| Crystal | Space group | Case | Functional | Result |
|---|---|---|---|---|
| F2 O3 W1 Zn1 | Pmma | no spin | r2SCANh | calculated lowest direct bandgap 1.44 eV; volumetric mass density 5.57 g/cm3 |
| thorium nitride fluoride | R-3m | - | r2SCAN, quasi-harmonic to first order | coefficient of linear thermal expansion parallel to c at 300 K from DFT with the r2SCAN functional 14.0 10⁻⁶/K |
| Cl5 Ga1 Hg2 | P2/c | (010)-oriented surface | r2SCAN+rVV10 | specific surface energy 0.16 J/m^2 |
| cubic perovskite barium bismuthate | - | (110)-oriented surface | r2SCAN+rVV10 | work function 4.64 eV |